DFT results

- monoclinic ordered Sn$_{0.25}$Ge$_{0.75}$O$_{2}$ [No. 12], ε_[100] = +2%, uniaxial: DFT-PBEsol CBM effective mass 0.21 m_e
- rhombohedral CaAl$_{2}$As$_{2}$ [No. 166]: DFT-r2SCAN CBM effective mass 0.34 m_e
- monoclinic Cs$_{2}$Rb$_{2}$AuBr$_{2}$Cl [No. 10]: vdW-DF3-opt2 (remark: doubtful) CBM effective mass 0.64 m_e
- cubic Sr$_{2}$NF [No. 227]: vdW-DF-cx CBM effective mass 0.32 m_e
- triclinic ordered Mg$_{0.25}$Cd$_{0.5}$Zn$_{0.25}$Se [No. 1]: SCAN CBM effective mass 0.13 m_e
- Pb3CdTe4 [R-3m], +2.4% biaxial strain in the (0001) plane: DFT-r2SCAN CBM effective mass 0.15 m_e
- CuNCO [Cm], +1.2% uniaxial strain along [010]: DFT-PBEsol CBM effective mass 1.41 m_e
- tetragonal ordered Mg$_{0.5}$Hg$_{0.5}$GeP$_{2}$ [No. 82], ε_[001] = -2.4%, uniaxial: DFT-r2SCAN (remark: doubtful) CBM effective mass 0.15 m_e
- rhombohedral NbSeSH [No. 160], under uniaxial strain of -4.5% in the [11-20] direction, other dimensions fixed: rVV10 (remark: doubtful) CBM effective mass 0.65 m_e
- orthorhombic Au$_{2}$GeSe$_{3}$ [No. 36], (100) in-plane biaxial strain of +1.5%: r2SCAN+D3(BJ) CBM effective mass 0.35 m_e
- Rb4ZnCdGeSn [Cm]: DFT-PBEsol CBM effective mass 0.43 m_e
- triclinic C$_{7}$H$_{5}$Cl$_{2}$NO$_{2}$ [No. 2]: DFT-r2SCAN (remark: doubtful) CBM effective mass 3.45 m_e
- C2H6Hg [P21/c], on the lattice of C2H6Zn: GLLB-SC CBM effective mass 1.17 m_e
- orthorhombic ordered Al$_{0.25}$Ga$_{0.75}$N [No. 38], in the AlIn$_{3}$N$_{4}$ lattice: DFT-PBEsol CBM effective mass 0.10 m_e
- rhombohedral ZrTiSnS$_{6}$ [No. 146]: DFT (LDA) (remark: doubtful: the gap is so narrow that the bands may be inverted) CBM effective mass 0.70 m_e
- tetragonal ordered In$_{0.5}$Al$_{0.5}$BN$_{2}$ [No. 121]: DFT-PBEsol CBM effective mass 0.34 m_e
- monoclinic C$_{8}$H$_{18}$N$_{2}$Te$_{4}$ [No. 12], +1.5% (100) biaxial strain, out-of-plane dimension fixed: r2SCAN+D3(BJ) CBM effective mass 1.32 m_e
- cubic Pb$_{2}$AlNbO$_{6}$ [No. 225]: DFT (LDA) CBM effective mass 0.55 m_e
- trigonal Ca$_{3}$SrNb$_{2}$O$_{9}$ [No. 164]: DFT-PBEsol CBM effective mass 0.73 m_e
- AgGaTe2 [I-42d], +1.5% biaxial strain in the (001) plane, other dimensions held: MS-PBEl CBM effective mass 0.05 m_e
- pentaerythritol (C$_{5}$H$_{12}$O$_{4}$), under 6 GPa: r2SCAN+D3(BJ) CBM effective mass 0.80 m_e
- monoclinic C$_{6}$H$_{8}$N$_{2}$O$_{4}$S [No. 11]: r2SCAN+D4 (remark: doubtful) CBM effective mass 3.18 m_e
- Cs2NaLaF6 [I4/m], on the lattice of Rb2NaLaF6: DFT-PBEsol CBM effective mass 0.45 m_e
- KTlO [C2/m], -0.8% uniaxial strain along [100]: N12 CBM effective mass 0.41 m_e
- monoclinic SrWO$_{4}$ [No. 13]: mBEEF (remark: doubtful) CBM effective mass 2.98 m_e
- rhombohedral Mg$_{2}$YSbO$_{6}$ [No. 146], in the Mg$_{2}$YBiO$_{6}$ lattice: DFT-HSE06 CBM effective mass 0.41 m_e
- GaAl7P2As6 [Pm], -2% biaxial strain in the (100) plane: DFT-r2SCAN CBM effective mass 0.33 m_e
- tetragonal Ag$_{3}$InAl$_{2}$Se$_{6}$ [No. 82], under 2 GPa: DFT-r2SCAN CBM effective mass 0.15 m_e
- tetragonal CuAlSe$_{2}$ [No. 84]: DFT-PBEsol CBM effective mass 0.48 m_e
- zinc blende MgSe: GLLB-SC CBM effective mass 0.24 m_e
- monoclinic La$_{2}$Ti$_{2}$O$_{7}$: r2SCAN+D3(BJ) CBM effective mass 1.51 m_e
- monoclinic SnH$_{7}$N$_{3}$O$_{3}$ [No. 14]: r2SCAN+D3(BJ) (remark: doubtful) CBM effective mass 3.73 m_e